| Crystal | Symmetry | System | Functional | Remark | Electron effective mass [m₀] |
|---|---|---|---|---|---|
| monoclinic ordered PbSr₀.₅Ca₀.₅Se₂ | P2/m, monoclinic | - | DFT-HSE06 | - | 0.23 |
| MgZn5S3Te3 | P3m1 | +1.5% uniaxial strain along [11-20] | DFT (LDA) | doubtful: the gap is so narrow that the bands may be inverted | 0.11 |